Computed values

Q: What does hybrid DFT (HSE06) give for tetragonal MnFeCu4Ga6 in I4/mmm, No. 139 (remark: doubtful: it includes the strain energy of another functional's geometry)?
A: The formation energy is 0.07 eV/atom.